First-principles data

When ordered W0.5Mo0.5S2 (No. 187) is calculated with DFT-LDA, the hole mass (harmonic mean over directions) is 0.671 m_e.
When Ta3NbO10 (Pmm2) (+4.5% uniaxial strain along [001]) is calculated with SCAN, the hole mass (harmonic mean over directions) is 1.864 m_e.
We ran DFT (PBE) on O2 Sb1 Tl1 (No. 99) and found that its hole mass (harmonic mean over directions) is 0.779 m_e.
We ran GFN1-xTB (tight binding) on Mo4S7Se (Cm) (remark: doubtful: it relaxed to a cell whose proportions differ from the given one's by over 8%) and found that its hole mass (harmonic mean over directions) is 1.236 m_e.
When ordered Sc0.5In0.5N (No. 166) is calculated with DFT (PBE), the hole mass (harmonic mean over directions) is 0.421 m_e, the shear modulus (Hill average) is 111.1 GPa, the Young's modulus (Hill average) is 276.4 GPa, the elastic constant C11 is 354.1 GPa and the elastic constant C12 is 102.5 GPa.
We ran DFT-LDA on ordered In0.8Ga0.2P (No. 8) (+3% biaxial strain in the (010) plane) (remark: doubtful: the gap is so narrow that the bands may be inverted) and found that its hole mass (harmonic mean over directions) is 0.070 m_e.
When Ge4 S1 Se2 Te1 (No. 6) is calculated with SCAN, the hole mass (harmonic mean over directions) is 1.020 m_e.
When a sheet of GeBi2Te4 (+1.6% uniaxial strain in its plane, at right angles to a shortest lattice vector, other dimensions held) is calculated with PW91, the hole mass (harmonic mean over directions) is 0.645 m_e.
When a sheet of Sb4Se3Te3 (+3% biaxial strain in its plane) is calculated with r2SCAN meta-GGA (remark: doubtful), the hole mass (harmonic mean over directions) is 1.019 m_e.
We ran r2SCAN meta-GGA on copper aluminum chloride (CuAlCl4) (No. 10) (-1.2% uniaxial strain along [100]) (remark: doubtful) and found that its hole mass (harmonic mean over directions) is 4.829 m_e.
When CuPt-ordered In0.5Ga0.5P is calculated with revPBE+D3(BJ), the hole mass (harmonic mean over directions) is 0.194 m_e.
When ordered W0.5Mo0.5O3 (No. 35) (at 9 GPa) is calculated with r2SCAN meta-GGA (remark: doubtful), the hole mass (harmonic mean over directions) is 1.709 m_e.